| formula | case | theory | remark | result |
|---|---|---|---|---|
| thermal ALD of Al3Ta on Al-terminated Al3Ta(110) from Ta(CH3)3Cl2, then Al(C2H5)3 | doses: 10 Pa for 2 s then 100 Pa for 10 s, with 5 s purges | a mean-field microkinetic model on r²SCAN+rVV10//rev-vdW-DF2 (worse than guessing on published processes) | this model missed its lab check; growth from the precursor alone may be false; the model has no sink for the precursor's carbon, so any that stays limits growth; saturation is unsure, as dense layers rebuild the surface; growth, off the film's composition, with solid TaC favoured; the co-reactant alone keeps depositing its own metal | net growth per cycle (GPC) of Al at 200 °C 2.3 atoms/nm²; net growth per cycle (GPC) of Ta at 200 °C 2.1 atoms/nm² |
| thermal ALD of TiAl on Al-terminated γ-TiAl(110) from TiCl4, then Al(N(CH3)2)3, then H2 | doses: 10 Pa for 2 s then 100 Pa for 10 s then 100 Pa for 10 s, with 5 s purges | a mean-field microkinetic model on rev-vdW-DF2 (worse than guessing on published processes) | this model missed its lab check; saturation is unsure, as dense layers rebuild the surface; etching, with solid TiC favoured; that may be false, as this functional puts deposition too far uphill | net growth per cycle (GPC) of Al at 400 °C -0.32 atoms/nm²; net growth per cycle (GPC) of Ti at 400 °C -0.32 atoms/nm² |
| thermal ALD of RhAl on Al/Rh-terminated RhAl(110) from Rh(acac)(CO)2, then Al(N(CH3)2)3, then H2 | doses: 10 Pa for 2 s then 100 Pa for 10 s then 100 Pa for 10 s, with 5 s purges, acac: acetylacetonate | a mean-field microkinetic model on rev-vdW-DF2 (worse than guessing on published processes) | this model missed its lab check; the model has no sink for the precursor's carbon, so any that stays limits growth; saturation is unsure, as dense layers rebuild the surface; self-limited growth, with solid Al2O3 favoured; the amount may depend on the film's assumed reach; the cycles swing, perhaps falsely, and their mean is taken | net growth per cycle (GPC) of Al at 400 °C 7.7 atoms/nm²; net growth per cycle (GPC) of Rh at 400 °C 6.0 atoms/nm² |
| thermal ALD of RuAl on Al-terminated RuAl(100) using Ru3(CO)12 and then AlH(CH3)2 | doses: 10 Pa for 2 s then 100 Pa for 10 s, with 5 s purges | a mean-field microkinetic model on r²SCAN+rVV10//rev-vdW-DF2 (worse than guessing on published processes) | this model missed its lab check; growth from the precursor alone may be false; the model has no sink for the precursor's carbon, so any that stays limits growth; some by-products' volatility is assumed; no growth of RuAl, with solid C favoured; that may be false, as this functional puts deposition too far uphill | net growth per cycle (GPC) of Al at 100 °C 0.00 atoms/nm²; net growth per cycle (GPC) of Ru at 100 °C 0.00 atoms/nm²; net growth per cycle (GPC) of Al at 200 °C 0.00 atoms/nm²; net growth per cycle (GPC) of Ru at 200 °C 0.00 atoms/nm² |